Simulation summary

| formula | system | functional | remark | core-level Ru 3d5/2 binding energy (from the Fermi level, calibrated to one measured line) [eV] | core-level Ru 3d5/2 binding-energy shift (relative to the substrate's own line) [eV] | initial-state part of the Ru 3d5/2 shift (relative to the substrate's own line) [eV] | final-state (screening) part of the Ru 3d5/2 shift (relative to the substrate's own line) [eV] |
|---|---|---|---|---|---|---|---|
| bare Ru(0001) | surface Ru atom (bonded to 9 Ru, and to Cl of the adsorbate; level with the adsorbate-free surface's top heavy atom; one of 3 alike) beside reacted SiMe3Cl (split into C3H9Si (on Ru) and Cl (on Ru)), coverage 0.99 per nm² | r2SCAN ΔSCF on r2SCAN+rVV10 geometries | its lab check passed, but had no case like this; other products may be lower | 279.71 | -0.28 | -0.21 | -0.07 |